[PBEsol] Pt3PdSi2 (C222, orthorhombic): bulk modulus = 218 GPa